Computed values

[ωB97M-V/SMD//B3LYP-D4 with no outer waters] aqueous conversion of [Fe(C6H4O2)(H2O)4] (octahedral, quintet, ligand bound by 2 phenolic O) to [Fe(C6H5O2)(OH)(H2O)2] (trigonal bipyramidal, quintet, ligand bound by 1 phenolic O and 1 phenolic OH, protonated at coordinated phenolic O), balanced by liquid water; ligand, in any protonation state: catecholate (remark: not checked against measurements): ΔG⦵ at 25 °C = 5.4 kJ/mol
[RPBE on r2SCAN geometries] Mo2 N1 (space group I4₁/amd), Ru substituting for Mo (remark: not checked against measurements; the host's order may not be its lowest; the perfect host can distort, which makes this less sure; the ideal crystal is unstable in this method; may not be converged with the cell's size): defect formation energy of dissolved Ru, chemical potentials fixed by bulk Ru and bulk Mo = 0.61 eV
[transition-state theory on rev-vdW-DF2//r2SCAN+rVV10] Ru(0001), with a quarter layer of O in hcp hollows (2×2), reaction aniline → C6H7N* (in which its C bonds to the surface's O), 1.01 nm² cell, gas at 10 Pa (remark: this method missed its lab check on sticking probabilities; with estimated vibrations): log k (base 10, k in s⁻¹) for the surface reaction from the adsorbed state at 250 °C = 2.6
[r2SCAN + Boltzmann transport with a constant mean free path] fcc Ca, r2SCAN structure (remark: not checked against measurements): orbital magnetoresistance with the field perpendicular to the current (three-axis average, field × mean free path = 100 T nm) = 1.7 %, orbital magnetoresistance with the field perpendicular to the current (three-axis average, field × mean free path = 1000 T nm) = 42 %, longitudinal orbital MR (three-axis average, field × mean free path = 100 T nm) = 1.5 %, longitudinal orbital MR (three-axis average, field × mean free path = 1000 T nm) = 33 %
[DFT-PBEsol] [010](302) symmetrical tilt boundary in rutile-type SnO₂ (remark: not checked against measurements; a lower structure may exist): grain boundary energy = 1.656 J m-2
[ωB97X-D3(BJ)] product adduct of WHCl₄ and SiCl(NH₂)₃ resulting from the gas-phase reaction between WCl₅ and SiH(NH₂)₃, doublet; second reactant: a molecular model of a hydride on nitride; surface modeled: silicon nitride: Si-Cl internuclear distance for the bond formed in going from reactants to products = 2.04 Å, Si-Cl Mayer bond order (bond formed by the reaction) = 1.18
[DFT-r2SCAN] amorphous indium zinc oxide with an atomic In:Zn ratio of 5:1, O atom (bonded to 4 In; 3.84 Å from the defect) at an O vacancy (charge 0; the missing O was bonded to 4 In; nearest metals In at 2.1 Å, In at 2.2 Å, In at 2.6 Å, In at 2.7 Å and Zn at 3.3 Å) (remark: such values missed their lab check; a learned potential made the glass; the structure isn't a minimum in HSE06): ¹⁷O quadrupole coupling C_Q (eQV_zz/h) = -2.73 MHz, electric field gradient asymmetry parameter = 0.27
[ωB97M-V//ωB97X-D3(BJ)] gas-phase dissociative electron attachment e⁻ + GeMeEt → GeEt⁻ + CH3 (remark: not checked against measurements): thermochemical threshold at 0 K = 1.97 eV